compound & space group & theory & remark & total magnetic moment per atom [Bohr magnetons per atom] \\
\hline
gamma-Y$_2$Si$_2$O$_7$ & - & r2SCAN & - & 0.00 \\
monoclinic lithium gold fluoride (LiAu$_2$F$_6$) & No. 15 & r2SCAN & - & 0.00 \\
cubic intermetallic LiCu$_2$Al & No. 225 & PBE & - & 0.00 \\
CoOF & Pca21 & r2SCAN+rVV10 & - & 0.00 \\
triclinic NbS$_2$IBr & No. 2 & r2SCAN+rVV10 & - & 0.00 \\
Sr3Fe2O5I2 & I4/mmm & r2SCAN+U & - & 0.00 \\
Cs₅AuTe₂ & P6₃/mmc, hexagonal & PBE & - & 0.00 \\
tetragonal BiAgOBr$_2$ & No. 129 & r2SCAN+rVV10 & - & 0.00 \\
tetragonal Te & No. 142 & PBE & - & 0.00 \\
orthorhombic Li$_2$SiTeO$_6$ & No. 34 & r2SCAN+rVV10 & - & 0.00 \\
orthorhombic ThPO$_4$I & No. 29 & r2SCAN+rVV10 & - & 0.00 \\
triclinic barium manganese palladium oxide (Ba$_8$Mn$_{13}$Pd$_3$O$_{40}$) & No. 2 & r2SCAN+U & the magnetic order is undecided & 0.05 \\
orthorhombic scandium nickel germanide (ScNi$_2$Ge) & No. 63 & r2SCAN & - & 0.00 \\
LaAgTc2O6 & Pmma & r2SCAN & - & 0.00 \\
orthorhombic scandium nickel boride (Sc$_2$NiB$_6$) & No. 51 & PBE & - & 0.00 \\
(N3S4)(NO3) & Fmm2 & r2SCAN+D4 & - & 0.00 \\
Ag2TcCl6 & Fm-3m & r2SCAN+rVV10 & - & 0.00 \\
triclinic RbAuS$_2$O$_8$ & No. 2 & HSE06 & - & 0.00 \\
orthorhombic NpMgCsSe$_2$S & No. 63 & r2SCAN & - & 0.67 \\
monoclinic CrNaPO$_4$ & No. 15 & r2SCAN+U+rVV10 & - & 0.00 \\
orthorhombic intermetallic CaLa$_2$MgAl$_2$ & No. 65 & PBE & - & 0.00 \\
rhombohedral iron technetium oxide (FeTc$_3$O$_{12}$) & No. 167 & r2SCAN & - & 0.00 \\
rhombohedral gold rhodium oxide (AuRhO$_2$) & No. 166 & r2SCAN+rVV10 & - & 0.00 \\
hexagonal GdHTe & No. 194 & r2SCAN & - & 0.00 \\